Simulation summary

With r²SCAN+rVV10, we obtain for a neutral Bi vacancy defect in Bi1 S6 Sb3 in No. 11 (at the Bi-rich extreme) a defect formation energy of 2.75 eV.
With DFT (r2SCAN), we obtain for a neutral Al vacancy defect in Al4 C6 Zr3 in No. 166 (at the Al-rich extreme) a defect formation energy of 2.98 eV.
With DFT (r2SCAN), we obtain for a neutral O vacancy defect in Bi6 O12 Sb1 in No. 148 (at the O-rich extreme) a defect formation energy of -0.31 eV.
With DFT (r2SCAN), we obtain for a neutral O vacancy in Ruddlesden-Popper Sr2TiO4 in I4/mmm (O-rich) a defect formation energy of 5.51 eV.
Calculations on a neutral O vacancy defect in Cr1 Fe1 O6 Y2 in No. 14 (at the O-rich extreme) with r²SCAN+U yield a defect formation energy of 5.02 eV.
With DFT (r2SCAN), we obtain for a neutral Cd vacancy defect in Cd2 O4 Sn1 in No. 55 (at the Cd-rich extreme) a defect formation energy of 5.49 eV.
Calculations on a neutral Hg vacancy defect in Be1 Hg3 Se4 in No. 121 (at the Hg-rich extreme) with r²SCAN+rVV10 yield a defect formation energy of 1.81 eV.
Calculations on a neutral Cu vacancy defect in Cd1 Cu2 In2 Se5 in No. 20 (at the Cu-rich extreme) with DFT (r2SCAN) yield a defect formation energy of 0.39 eV.
Calculations on a neutral N vacancy defect in N1 Sb3 Ti5 in No. 193 (at the N-rich extreme) with DFT (r2SCAN) yield a defect formation energy of 2.58 eV.
With r²SCAN+rVV10, we obtain for a neutral O vacancy in Bi2CuO4 in P4/ncc (O-rich) a defect formation energy of 3.40 eV.
With r²SCAN+rVV10, we obtain for a neutral Sr vacancy defect in I1 Sb5 Sr8 in No. 82 (at the Sr-rich extreme) a defect formation energy of 3.42 eV.
With DFT (r2SCAN), we obtain for a neutral N vacancy in Hf3ZrN4 in Pm-3m (N-rich) a defect formation energy of 3.31 eV.